Computed values

When a W atom (bonded to 4 N, and to N of the surface) of intact adsorbed W(NtBu)2(NMe2)2 on bare cubic TaN(100), distorted (coverage 0.65 per nm²) is calculated with PBEsol ΔSCF on r²SCAN+rVV10 geometries (remark: not checked against measurements; the thin slab distorts; the surface is metastable, as it has a lower form; the slab is probably too thin, so it may be 0.4 eV off; at best metastable, as a reacted form is lower; a bond of the surface opens; less sure for a transition metal in a compound), the core-level W 4f7/2 binding-energy shift (relative to W bonded to 4 N in gaseous W(NtBu)2(NMe2)2, after adding the adsorbate-free surface's work function) is -1.73 eV. When the (110) twin boundary in monoclinic HfO2 with Si substituted on a Hf site (charge number 0, interfacial solute concentration of one atom per 1.15 nm^2) is calculated with DFT-HSE06 (remark: not checked against measurements; the cut leaves faces that lie above the crystal's plain ones), the Rice-Wang change in work of separation per solute atom, solute left in its as-cleaved position (negative if embrittling) is -0.77 eV. When the reactant complex of the gas-phase ligand exchange NiCp(NO) + AlCl3 → NiCl(NO) + AlCpCl2 (singlet) is calculated with r²SCAN-D4//ωB97X-D3(BJ) (remark: not checked against measurements; spin-contaminated), the enthalpy at 298 K with respect to the infinitely separated reactants is -46.5 kJ/mol. We ran HSE06 on r²SCAN geometries on an O atom (bonded to 4 Zn; 3.68 Å from the defect) at interstitial H (charge -1; as a hydroxyl; nearest metals Zn at 2.3 Å, Zn at 2.3 Å, Zn at 2.4 Å, Zn at 2.4 Å and Zn at 2.5 Å) in amorphous ternary oxide containing gallium and zinc in a mole ratio of 1 to 5 (remark: such values missed their lab check; a learned potential made the glass; it may ionize in a larger cell; metals trap two of the electrons, and in HSE06 such forms are almost never as stable as charge +1; includes a lasting rearrangement of the glass; the sign means little, as η is near 1) and found that its ¹⁷O quadrupolar coupling constant C_Q is 1.86 MHz. When a Si atom (in ClH2Si; bonded to 2 H and Cl, and to N of the surface) of the adsorbed product of the step N-H* + SiH2Cl2 → N-SiH2Cl* + HCl on TiN(111) with a full NH adlayer extending the nitrogen sublattice (coverage 1.08 × 10¹⁴ cm⁻²) is calculated with r²SCAN ΔSCF on r²SCAN+rVV10 geometries (remark: its lab check passed, but had no case like this; an idealized termination; the product may have lower forms), the binding energy of the Si 2p3/2 photoemission line (zero at the Fermi level, calibrated using one measured line) is 101.71 eV. We ran DFT-r2SCAN on an O atom (bonded to 3 Ga; 3.64 Å from the defect) at interstitial H (charge -1; as a hydroxyl; nearest metals Zn at 2.4 Å, Zn at 2.5 Å, Ga at 2.6 Å, Zn at 2.7 Å and Ga at 3.2 Å) in amorphous ternary oxide containing gallium and zinc in a mole ratio of 1 to 2 (remark: such values missed their lab check; a learned potential made the glass; the structure isn't a minimum in HSE06; metals trap two of the electrons, and in HSE06 such forms are almost never as stable as charge +1; includes a lasting rearrangement of the glass) and found that its ¹⁷O quadrupolar coupling constant C_Q is 5.54 MHz and its asymmetry parameter η of the electric field gradient tensor is 0.30. We ran optB88-vdW//rev-vdW-DF2 on SiH3N(CH3)2 adsorbed on Si-terminated NbSi2(10-12) precovered with 13.7 Si per nm² (1.53 nm² cell) (remark: the same calculation in rev-vdW-DF2 missed its lab check on clean surfaces; the surface itself rearranges; an adsorbed state may be short-lived; it may split as it lands; the layer has a lower arrangement that the search missed; it binds differently on the clean surface) and found that its adsorption energy relative to that on the clean surface (positive = destabilized) is 0.49 eV. When 4H-SiC (P63mc) with Be on 6.25% of the C sites (3.0×10²¹ cm⁻³) (periodic array of neutral dopants, site beside 4 Si (quasi-cubic), at the undoped r2SCAN lattice, site symmetry 3m, no spin-orbit coupling) is calculated with HSE06 on r²SCAN geometries (remark: not checked against measurements; another form is close in energy, and other methods may prefer it; one dopant per cell can't show mixed charge states), the number of free carriers per dopant atom in the host bands is 0.00. We ran DFT-HSE06 on V_O near the a-HfO2/a-Al2O3 interface (interface 1, depth 4.1 Å into a-HfO2, 3 hafnium neighbors) (remark: one site in one model; not converged with the cell's size; a lower structure may be missing; this method missed its lab check) and found that its effective Hubbard correlation energy U of the defect at charge +1 is 0.18 eV. When H loss from Si2H6* to give SiH3SiH2* and H* on the Si-terminated (110) facet of Mo3Si already carrying 17.7 F adatoms per nm² (slab cell with a surface area of 1.35 nm²) is calculated with harmonic transition-state theory on RPBE//rev-vdW-DF2 (remark: the surface itself rearranges; the layer rearranges into a higher form than its reference, and a lower one may exist; an adsorbed state may be short-lived), the log10 of the reverse rate constant in s⁻¹ at 300 °C, per site at unit coverages is -1.3. We ran binary-encounter-Bethe (BEB) theory on Hartree-Fock orbitals with an ωB97M-V threshold on gaseous GaMe(NH2) (name: amido(methyl)gallium) (remark: this method missed its lab check) and found that its maximum total electron ionization cross section σ_max is 8.80 Å². We ran rev-vdW-DF2 on solid Fe(tmeda)(hfac)2 (molecular crystal, space group C2/c, 2 formula units per primitive cell) and found that its lowest zone-center optical phonon frequency is 14 cm-1. When polar orthorhombic (Pca21) Hf0.5Zr0.5O2 with Sr on 6.25% of the cation sites and Nb on 12.5% of the cation sites (stress-free, one quasi-random Hf13Zr13Nb4Sr2O64 cell, single domain, axis 1 the long one and 3 along the polarization as counted from fluorite) is calculated with DFT-HSE06 (remark: not checked against measurements), the piezoelectric coefficient d33 is -0.7 pm/V, the piezoelectric coefficient d31 is -10.5 pm/V, the piezoelectric coefficient d32 is -3.4 pm/V, the piezoelectric coefficient d15 is -5.7 pm/V, the piezoelectric coefficient d24 is 10.9 pm/V and the effective d33,f of a film clamped by its substrate, along c is -3.75 pm/V. We ran rev-vdW-DF2 on an ordered monolayer of the silanetriol C7H10O3Si (O-H* + R-Si(OH)3 → O-Si(OH)2R* + H2O, R = benzyl) on (0001)-oriented β-Si3N4 functionalized with OH (6.0 nm⁻²) and NH (6.0 nm⁻²) (4 molecules/nm², 2 per cell) (remark: the silanes aren't cross-linked) and found that its average number of bonds to the surface is 1 per molecule and its average Si–O bond length (molecule–surface) is 1.65 Å. When the transformation of HF plus Hf(OH)(OSiH3)3 into SiH3(OH) plus HfF(OH)(OSiH3)2 under aqueous conditions (1 mol dm⁻³ in pure water, undissociated forms, no explicit solvent) is calculated with DLPNO-CCSD(T)/CBS//B3LYP-D4 plus ωB97M-V/SMD solvation (remark: checked against only a few measurements; the continuum hydrates HF too weakly), the change in Gibbs energy on reaction at 25 °C is -31.3 kJ/mol. When the recoil ejection of AlF from the surface of clean Al(111) + 4.8 F/nm² (T = 0 K, supercell area 0.83 nm², outward normal recoil of the whole AlF species, with its Al atom 1.63 Å deeper than the topmost atom and 3 Al–F bonds to the surface) is calculated with RPBE on r²SCAN geometries (remark: the same calculation in r2SCAN missed its lab check on differences between elements' cohesive energies), the unrelaxed binding energy of AlF (cost of removal as a neutral unit, all atoms fixed) is 5.45 eV. We ran DD-PBE0 on HSE06 geometries on Sn on Si's site next to interstitial Ni in diamond cubic Si (Fd-3m) (charge +1, spin 1/2, about Cs symmetry, nucleus: Si with 4 Si at 2.34 to 2.47 Å and 1 Ni at 2.37 Å, 2.37 Å from the atom with the most spin, mean of 2 alike) (remark: sensitive to the k-mesh; the isotropic part lacks core polarization) and found that its isotropic ²⁹Si hyperfine parameter A_iso is 4.39 MHz and its anisotropic ²⁹Si hyperfine constant b (A∥ = a + 2b) is -2.68 MHz. When Rh diffusion via vacancies in hexagonal MoP (P-6m2) (Mo-site species + V_Mo pair, chemical-potential range cut off by elemental precipitation or spontaneous vacancies, stability against other compounds not imposed) is calculated with RPBE on r²SCAN geometries (remark: the same calculation in r2SCAN missed its lab check; diffusion in real samples may be far faster), the diffusion activation energy at the equilibrium vacancy concentration under Mo-rich conditions is 5.51 eV and the diffusion activation energy at the equilibrium vacancy concentration under P-rich conditions is 4.25 eV. We ran HISS on interstitial hydrogen in amorphous indium yttrium oxide (In:Y = 5:1) (remark: a learned potential made the glass; not checked against measurements; leaves out levels buried in the valence band; some of its traps are shallow in r2SCAN, and may ionise in a larger cell) and found that its site standard deviation of the occupied KS defect level for hydroxyl plus two trapped electrons at charge -1 is 0.38 eV. We ran r²SCAN with semicore states on a Zn atom (bonded to 4 O at 1.90 to 2.04 Å) in amorphous mixed oxide of indium, gallium and zinc in the atomic proportions 2:1:2 (no defects, quench #5) (remark: such values missed their lab check; a learned potential made the glass) and found that its C_Q (e²qQ/h) of ⁶⁷Zn is 31.1 MHz. We ran r²SCAN ΔSCF on an O atom (of a hydroxyl; neighbours In at 2.18 Å (which has 5 O), In at 2.18 Å (6 O), In at 2.39 Å (6 O); H at 0.976 Å; 0.98 Å from the defect) at interstitial H (charge +1; as a hydroxyl; nearest metals In at 2.5 Å, In at 2.6 Å, In at 2.7 Å, Ga at 2.8 Å and Ga at 2.8 Å) in amorphous ternary oxide containing indium and gallium in a mole ratio of 1 to 1 (remark: a learned potential made the glass; includes a lasting rearrangement of the glass; without the cell's charged background, about 0.2 eV higher per unit of positive charge) and found that its O 1s chemical shift in binding energy, referenced to the average of all O sites in the defect-free film is 1.68 eV. We ran TASK on interstitial O near the interface of SiO2 on Si0.5Ge0.5(001) strained to Si (0.1 Å into the Si0.5Ge0.5 from interface 1, bonded to 2 Si at charge 0, bonded to 2 Si at charge -2) (remark: one site in one model; one charge is only metastable; its rebonding leaves an atom further out short of a bond; the same calculation in HSE06 missed its lab check) and found that its energy of the 0/-1 transition level relative to the valence-band edge of Si0.5Ge0.5 is 3.19 eV and its energy of the 0/-2 transition level relative to the valence-band edge of Si0.5Ge0.5 is 1.77 eV. We ran ωB97M-V//ωB97X-D3(BJ) on the gas-phase dissociative ionization e⁻ + YCp2(SiH3) → YCp2⁺ + SiH3 + 2 e⁻ (remark: not checked against measurements) and found that its reaction threshold energy from thermochemistry at 0 K is 7.60 eV. We ran rev-vdW-DF2 on the transition state for diffusion of Si into the Nb(110) surface (1.6 Si atoms/nm², between its most stable site on the surface and that 2.15 to 4.3 Å deep) (remark: the saddle leads to a state with a displaced host atom) and found that its Si local-mode frequency, lower of two normal to the migration path, host frozen is 294 cm-1 and its higher of the two Si vibrational frequencies perpendicular to the path (host atoms fixed) is 513 cm-1. We ran r²SCAN+rVV10//rev-vdW-DF2 on AlH3(N(CH3)3) adsorbed on Al-terminated Al3Ti(110) precovered with 3.6 CH3CH(CH3)O per nm² (slab cell with a surface area of 1.4 nm²) (remark: the same calculation in rev-vdW-DF2 missed its lab check on clean surfaces; the layer rearranges into a higher form than its reference, and a lower one may exist) and found that its ΔE_ads (negative for stable adsorption) is -1.01 eV and its adsorption energy relative to that on the clean surface (positive = destabilized) is 0.66 eV. When the Cr_Ga defect in GaAs (charge -1, spin 2, about Cs symmetry, nucleus: Ga with 4 As at 2.41 to 2.46 Å, 4.07 Å from the atom with the most spin) is calculated with DFT-HSE06 (remark: the isotropic part lacks core polarization), the ⁶⁹Ga isotropic hyperfine coupling is 31.8 MHz and the b(⁶⁹Ga) (axial hf term, A∥ = a + 2b) is 0.84 MHz. We ran DFT-PBEsol on halite-structure MgO with 2 Li on the Mg sublattice and 2 F on the O sublattice, 16 formula units per cell (lowest arrangement found, stress-free, space group Fmmm, pseudocubic axes a ≤ b ≤ c) (remark: the same calculation in r2SCAN+rVV10 missed its lab check) and found that its soft-mode frequency ωs in the a direction is 276 cm-1, its polar soft-mode frequency ωSM along b is 401 cm-1, its soft-mode frequency ωs in the c direction is 401 cm-1, its fractional soft-mode contribution to ε_ion along a is 0.28, its soft-mode fraction of the ionic dielectric constant along b is 0.21 and its fraction of the c-axis ionic permittivity due to the soft mode is 0.21. We ran DFT-HSE06 on monoclinic P21/c Hf0.5Zr0.5O2 co-doped with La (9.38%) and P (9.38%) on the cation sublattice (fully relaxed, single Hf13Zr13La3P3O64 SQS) (remark: not checked against measurements) and found that its computed band-gap energy (counting any defect levels) is 5.3 eV. When LiF (Fm-3m) (in tension along [111], other stresses relaxed) is calculated with DFT-r2SCAN, the volume strain εV in tension at ε = 15% is 12.9 %. When a Zn atom (bonded to 4 O; 3.87 Å from the defect) at an O vacancy holding one H (charge +1; as H on metal; the missing O was bonded to 1 In and 3 Zn; nearest metals Zn at 1.9 Å, Zn at 1.9 Å, In at 2.4 Å, Zn at 2.8 Å and In at 3.0 Å) in amorphous In-Zn oxide (In:Zn = 1:2) is calculated with DFT-r2SCAN (remark: not checked against measurements; a learned potential made the glass; includes a lasting rearrangement of the glass; without the cell's charged background, about 0.2 eV higher per unit of positive charge; with the core hole its sign may differ), the initial-state contribution to the Zn 1s binding energy shift from the average over Zn atoms in the defect-free film is -0.02 eV and the Zn 1s binding energy shift without final-state effects, relative to the same atom in the absence of the defect is -0.01 eV. We ran PBEsol on HSE06 geometries on the Co_Ge defect in Ge (at the measured lattice, charge 0, spin 1/2, about C3v symmetry, nucleus: Ge with 1 Co at 2.35 Å and 3 Ge at 2.45 Å, 2.35 Å from the atom with the most spin) (remark: another electronic state than HSE06's; may be spin-contaminated) and found that its atomic spin population (Voronoi partitioning) is 0.061 electrons. When the Ga_i defect in GaP (spin state with total moment 1 μB for defect charge 0 and 0 μB for defect charge -1) is calculated with DD-r²SCAN (remark: one charge is never the lowest (negative U)), the generalized coordinate change ΔQ, charge states 0/-1 is 3.43 amu^½ Å and the maximum atomic displacement between charge states 0 and -1 is 0.33 Å.